Simulation summary

Mo3SnS8 in Imm2, +2.25% biaxial strain in the (010) plane; PBE+D3(BJ); average DOS within approximately ±0.4 eV of the Fermi level 0.224 states/eV per atom; energy difference ΔE with respect to the unstrained lattice 12.31 meV/atom; half-trace of the in-plane stress tensor (compression negative) 4.557 GPa
TiTa2Ni3 in P-3; PBE; max. atomic spin moment ms 0.000 μB
Hf2SSe3 in P3m1, -0.5% biaxial strain in the (0001) plane; MACE-MPA-0+D3(BJ) (machine-learned potential); lowest zone-centre optic mode frequency (negative when imaginary) 23.67 cm^-1
Mo1 S5 Ti1 in Pmn21, No. 31, pressurized to 4 GPa; PBE; mean atomic volume 21 Å3/atom
In5AlSb6 in Cm, +0.75% uniaxial strain along [010]; PBE; energy difference ΔE with respect to the unstrained lattice 0.206 meV/atom; σ_uniaxial (tensile > 0) 0.278 GPa
C4 Pb1 Si3 in P3m1, No. 156, uniaxially strained by +1.5% along [11-20]; GFN1-xTB (tight binding); calculated minimum vertical band gap 2.413 eV
cubic perovskite rubidium manganese trifluoride, -1.5% (001) biaxial strain; PBE+U; calculated Eg 4.3 eV
LuGa2AlO6 in Cm; WC; calculated Eg 2.8 eV